DFT results

Formula & Space group & Method & Result \\
\hline
Cs2Mn2SnGeF6 & C2221 & r2SCANh & atomic volume 18.3 Å3/atom \\
Sn3N2 & P-3m1 & r2SCAN+rVV10 & ρ 7.07 g/cm³; atomization energy per atom 3.59 eV/atom; density of states at the Fermi energy 0.245 per eV per atom \\
Mn₂MoSi & Fm3̄m, #225 & r²SCAN & formation energy -0.12 eV/atom \\
Cu3In3Ga2P2S6 & I-42m & r2SCAN+rVV10 & atomic volume 20.7 Å3/atom \\